{"compound": "Hg2MgTe3(010) surface", "space_group": "Cc", "system": "6.9 Å film", "method": "HISS", "electron affinity [eV]": 3.6}
{"compound": "Ca2CdSbBi(100) surface", "space_group": "Cmc2_1", "system": "7.0 Å film", "method": "HISS", "electron affinity [eV]": 3.8}
{"compound": "Al2GaPAs2", "space_group": "Imm2", "system": "(010) surface, 17.8 Å film", "method": "r2SCAN", "electron affinity [eV]": 4.2}
{"compound": "SnCs2Cl2I2(100) surface", "space_group": "I4/mmm", "system": "5.5 Å film", "method": "PBEsol+D3", "electron affinity [eV]": 2.5}